CdZnS2 (space group R3m), on the lattice of CdZnSe2 / DFT-LDA (remark: without LO-TO splitting) / maximum zone-center phonon frequency (no LO-TO splitting) 287 cm⁻¹
Zn2SSe (space group P-4m2), +1% biaxial strain in the (001) plane / CHGNet 0.3.0 (machine-learned potential) / strain energy 0.432 meV atom⁻¹ / half-trace of the in-plane stress tensor (compression negative) 0.399 GPa
Ca3Fe4Ge4 (space group I-42m) / DFT (PBE) / net spin moment 0.00 Bohr magnetons per atom
hexagonal MoN (space group P63/mmc), ε_biax = -2.4% in the (0001) plane / r2SCAN meta-GGA (remark: without LO-TO splitting) / maximum zone-center phonon frequency (no LO-TO splitting) 642 cm⁻¹
hexagonal SrCaO2 (space group P-6m2), at the lattice parameters of BaCaO2 / GW (G₀W₀@PBE) / calculated energy gap 4.13 eV
monoclinic CdCu2O3 (space group Cm) / PBE+D2 (remark: doubtful: it includes the strain energy of another functional's geometry) / formation energy -0.59 eV/atom
orthorhombic ZrSi2O6 (space group C222) / mBJ / calculated energy gap 6.31 eV
wurtzite AlAs (space group P63mc) / r2SCAN meta-GGA / electron effective mass 0.31 m₀; vs experiment: AlAs (F-43m): electron mass = 0.71 m_e (low temperature)
CoTi (space group P-3m1) / DFT (PBEsol) / density ρ 6.678 g/cc / ⟨dNN⟩ 2.528 angstrom / unit-cell parameter a 2.682 angstrom / unit-cell parameter c 12.79 angstrom / mean distance d_avg of the 12 nearest atoms from the Ti site 2.735 angstrom
rhombohedral InAlO3 (space group R3c), +2% biaxial strain parallel to (0001), zero out-of-plane strain / DFT (PBE) / ⟨dNN⟩ 1.977 angstrom / shortest In–neighbor distance in the first coordination shell 2.159 angstrom / largest In–ligand distance in the first coordination shell 2.313 angstrom
monoclinic SbFeNi2O6 (space group P21/c) / r2SCAN meta-GGA / net spin moment 0.10 Bohr magnetons per atom
rhombohedral CsLiBi2O6 (space group R3) / r2SCAN meta-GGA (remark: doubtful: it includes the strain energy of another functional's geometry) / formation energy -1.12 eV/atom